We ran DFT (LDA) on a (100)-oriented slab of AlB2P2As (thickness ≈ 9 Å, indices referred to the ordered cell, N substituted for the outermost As) and found that its density of states within about 0.2 eV of the Fermi level is 0.128 states/eV per atom. When a (001)-oriented surface of CmAs [Fm-3m] (thickness t = 11.6 Å) is calculated with HISS, the magnetic moment is 3.5 μB/atom. We ran SG4 on a Pd-for-Ga substitution in hexagonal gallium telluride [P63/mmc] (sublattice concentration 1/16) and found that its density of states within about 0.4 eV of the Fermi level is 0.166 states/eV per atom. When a neutral Ti vacancy defect (site 1 of 2) in Ti3InS6 [R-3] (supercell of 40 atoms) is calculated with DFT (LDA) (remark: doubtful), the density of states within about 0.4 eV of the Fermi level is 0.315 states/eV per atom.